Simulation summary

evGW0@PBEsol run on CAl4Cl6O (R3m), at 1 GPa finished: calculated smallest direct gap = 4.415 eV
DD-PBE0 run on C10H6O6 (C2/c), 1.5 GPa finished: calculated smallest direct gap = 4.300 eV
r2SCAN run on La5AgSe8 (I-4) finished: calculated smallest direct gap = 1.992 eV
HSE06+D3 run on C2H6Se6 (P21/c), -1.5% uniaxial strain along [010], other dimensions held finished: calculated smallest direct gap = 1.372 eV, hole mass (harmonic mean over directions) = 2.709 m_e, energy relative to the unstrained cell = 0.172 meV/atom, uniaxial stress, positive in tension = -0.113 GPa
HSE06 run on A-type Y2O3, uniaxial strain ∥ [1-100]: -3.6%, transverse dimensions constant finished: calculated smallest direct gap = 6.248 eV, hole mass (harmonic mean over directions) = 0.881 m_e, energy relative to the unstrained cell = 15.64 meV/atom, uniaxial stress, positive in tension = -10.41 GPa [observed: unstrained Y2O3 (Ia-3): band gap 5.5 eV]
evGW@r2SCAN run on ordered GeSb2Se0.5Te3.5 (Pm), +2.25% shear deformation between [010] and [001] (remark: doubtful) finished: calculated smallest direct gap = 0.418 eV
QSGW run on MgAl2GeO6 (P-3m1), (0001) biaxial strain, ε = -2.4% finished: calculated smallest direct gap = 4.685 eV
HSE12 run on C6H10Se6 (C2), at 6 GPa finished: calculated smallest direct gap = 2.237 eV
DD-r2SCANH run on C16H12O2 (P21/c) finished: calculated smallest direct gap = 4.032 eV
HSE06 run on ordered Sc0.5Ga0.5YN2 (Cmmm) finished: calculated smallest direct gap = 1.679 eV, hole mass (harmonic mean over directions) = 0.379 m_e
HSE06 run on w-InN finished: calculated smallest direct gap = 0.730 eV [observed: band gap 0.7 eV (approximate)]
HSE06+D3 run on In4Ga2Se5S (P3m1), +2.4% uniaxial strain along [1-100], other dimensions held (remark: doubtful: a control may not isolate what it is meant to, or may not be quite as described) finished: calculated smallest direct gap = 1.126 eV, hole mass (harmonic mean over directions) = 0.306 m_e